Calculated properties

LDA predicts that WRu₃ [Pm-3m] has a D(E) averaged from about 0.2 eV below to about 0.2 eV above EF of 0.885 states/eV per atom and a mean Fermi velocity ⟨vF⟩ of 4.989 10⁵ m/s.
PBEsol predicts that Li2MgCdAs2 [P-4m2] has a theoretical Eg of 0.77 eV.
PBEsol gives HgMg₅S₄Te₂ [R3] a directionally averaged hole effective mass (harmonic mean) of 0.827 mₑ, a polycrystalline shear modulus in the Voigt-Reuss-Hill approximation of 14.26 GPa, a Hill-averaged Young's modulus of 38.75 GPa, a second-order elastic constant C11 of 67.95 GPa and a second-order elastic constant C12 of 39.54 GPa.
MACE-MPA-0 (machine-learned potential) predicts that LaCo₂Ge₂ [I4/mmm] has a formation enthalpy of -0.60 eV per atom.
GW (G0W0 from PBEsol) predicts that SiGe [P3m1] (at 6 GPa) has a theoretical minimum direct band gap of 1.525 eV.
r2SCAN+D3(BJ) predicts that H₂GaBr₅ [P1] has a formation enthalpy of -0.76 eV per atom.
PBEsol gives SrAgZnGa [Cm] (remark: doubtful: it relaxed to a cell whose proportions differ from the given one's by over 8%) a D(E) averaged from about 0.4 eV below to about 0.4 eV above EF of 0.482 states/eV per atom and a highest Gamma-point phonon wavenumber of the calculated cell of 198.3 1/cm.
MS0 gives 1T-vanadium ditelluride (-4.5% biaxial strain in (0001), no Poisson relaxation) a D(E) averaged from about 0.2 eV below to about 0.2 eV above EF of 0.485 states/eV per atom, a mean Fermi velocity ⟨vF⟩ of 3.345 10⁵ m/s, a spin polarisation in the vicinity of the Fermi level of 56.81 % and a largest on-site spin moment of 1.472 μ_B.